Compound, Space group, Case, Theory, Result
(110)-oriented Sc3RhC4 surface, C2/m, "C termination above Sc, C and Sc", r2SCAN meta-GGA, displacement of surface carbon atoms away from the middle of the slab -0.35 Å
Rb4Fe2S5, P-1, "(001) surface, ending in S over Rb", r²SCAN+rVV10, displacement of surface sulfur atoms away from the middle of the slab -0.08 Å
(001)-oriented HgSn3SbP surface, P2_1/m, Sb termination above 2 Sn, r²SCAN+rVV10, displacement of surface antimony atoms away from the middle of the slab 0.15 Å
(001)-oriented UPS surface, P4/nmm, S termination above U, r2SCAN meta-GGA, displacement of surface sulfur atoms away from the middle of the slab 0.06 Å
(100)-oriented RbC2N7O6 surface, P-1, a half layer of O termination above O, r2SCAN meta-GGA, displacement of surface oxygen atoms away from the middle of the slab -0.07 Å
BiIrO4, P21/c, "(001) surface, ending in O over Bi", r2SCAN meta-GGA, displacement of surface oxygen atoms away from the middle of the slab -0.11 Å
(01-18)-oriented Rb2SrCr2O8 surface, R-3m, 2 O termination above RbO, r2SCAN meta-GGA, displacement of surface oxygen atoms away from the middle of the slab -0.14 Å
Ta2W2O11, R-3m, "(0001) surface, ending in O over W", r²SCAN+rVV10, displacement of surface oxygen atoms away from the middle of the slab -0.02 Å
(101)-oriented CaCu surface, P2_1/m, Cu termination above 4 Ca, r2SCAN meta-GGA, displacement of surface copper atoms away from the middle of the slab -0.21 Å
As2TeSe2, C2/m, "(201) surface, ending in Se over Se and AsTe", r²SCAN+rVV10, displacement of surface selenium atoms away from the middle of the slab -0.02 Å
lanthanum zinc pentaborate (LaZnB5O10), P2_1/c, "(001) surface, BO (out of BO2) termination above O (out of BO2) and B", r2SCAN meta-GGA, displacement of surface boron atoms away from the middle of the slab -0.75 Å; displacement of surface oxygen atoms away from the middle of the slab 0.00 Å
(114)-oriented Y3ScIn12 surface, P4/mmm, Y3ScIn12 termination above Y3ScIn12, r2SCAN meta-GGA, displacement of surface scandium atoms away from the middle of the slab -0.23 Å
(10-10)-oriented Zr5Sn3S surface, P6_3/mcm, Sn termination above Zr, r2SCAN meta-GGA, displacement of surface tin atoms away from the middle of the slab 0.08 Å
tungsten trioxide (WO3), P-42_1m, "(100) surface, a half layer of O termination above a half layer of O and W", r2SCAN meta-GGA, displacement of surface oxygen atoms away from the middle of the slab 0.18 Å
SnP4O12, Pbcn, "(010) surface, ending in SnP2O4 over 2 O", r2SCAN meta-GGA, displacement of surface tin atoms away from the middle of the slab -1.03 Å; displacement of surface phosphorus atoms away from the middle of the slab -0.62 Å
(0001)-oriented Ca2Ir3O8 surface, R-3m, Ca termination above 3 O, r2SCAN meta-GGA, displacement of surface calcium atoms away from the middle of the slab -0.49 Å
(001)-oriented ZrFeSi surface, Pnma, Zr termination above Si, r2SCAN meta-GGA, displacement of surface zirconium atoms away from the middle of the slab -0.06 Å
(10-11)-oriented Hf2GaC surface, R-3m, a half layer of Ga termination above Hf, r2SCAN meta-GGA, displacement of surface gallium atoms away from the middle of the slab -0.53 Å
(010)-oriented Ti3SnC surface, Cmcm, Sn termination above 2 Ti, r2SCAN meta-GGA, displacement of surface tin atoms away from the middle of the slab -0.08 Å
(100)-oriented Ta2Pt3S8 surface, Pbam, "S termination above Pt, S, S, Ta and S", r2SCAN meta-GGA, displacement of surface sulfur atoms away from the middle of the slab 0.01 Å
tin(II) oxide carbodiimide (Sn2O(CN2)), Pccn, "(100) surface, a half layer of N termination above a half layer of C, Sn, a half layer of N and O", r2SCAN meta-GGA, displacement of surface nitrogen atoms away from the middle of the slab -0.61 Å
(110)-oriented TiNbC2 surface, P4/mmm, TiNbC2 termination above TiNbC2, r2SCAN meta-GGA, displacement of surface niobium atoms away from the middle of the slab -0.12 Å; displacement of surface carbon atoms away from the middle of the slab 0.02 Å; displacement of surface titanium atoms away from the middle of the slab -0.12 Å
(100)-oriented Ca4Ni3C5 surface, C2/m, Ca termination above C, r2SCAN meta-GGA, displacement of surface calcium atoms away from the middle of the slab -0.33 Å
Ba2B2O5, P21/c, "(100) surface, ending in O over Ba and O", r2SCAN meta-GGA, displacement of surface oxygen atoms away from the middle of the slab -0.36 Å
CaNiAl6, P4/mmm, "(102) surface, ending in Al over 2 Al", r2SCAN meta-GGA, displacement of surface aluminum atoms away from the middle of the slab -0.39 Å
ScTi5N4, C2/m, "(001) surface, ending in half a plane of Ti over Ti and N", r2SCAN meta-GGA, displacement of surface titanium atoms away from the middle of the slab -0.23 Å
Sc2BiSe, R-3m, "(0001) surface, ending in half a plane of Se over Sc", r2SCAN meta-GGA, displacement of surface selenium atoms away from the middle of the slab -0.10 Å
rock-salt GaN, Fm-3m, "(100) surface, ending in GaN over GaN", r2SCAN meta-GGA, displacement of surface gallium atoms away from the middle of the slab -0.05 Å; displacement of surface nitrogen atoms away from the middle of the slab 0.00 Å
(100)-oriented Ti6CN2 surface, P4_2/mnm, 3 Ti termination above CN2, r2SCAN meta-GGA, displacement of surface titanium atoms away from the middle of the slab -0.26 Å
C4H5CdN2O4P, P21/c, "(100) surface, ending in H (out of CHN) over CN (out of CHN) and C2H2", r²SCAN+rVV10, displacement of surface hydrogen atoms away from the middle of the slab 0.08 Å
Ti2V3C4, C2/m, "(101) surface, ending in V over Ti2VC4", r2SCAN meta-GGA, displacement of surface vanadium atoms away from the middle of the slab -0.22 Å
(010)-oriented La5Ti5O17 surface, Pnnm, O termination above LaO, r2SCAN meta-GGA, displacement of surface oxygen atoms away from the middle of the slab -0.08 Å